- tetragonal BeMgCd2Te4 (P-42m), (001) in-plane biaxial strain of +1.6%: r2SCAN static dielectric constant 10
- rhombohedral SnHfO3 (R3m), (0001) in-plane biaxial strain of -1.5%: r2SCAN static dielectric constant 22